orthorhombic Bi₂TiO₅ [Cmc2₁] was studied in DFT-HSE06, where its calculated least direct gap equals 3.90 eV, its density equals 7.06 g/cm³ and its energy above competing phases equals -8 meV/atom.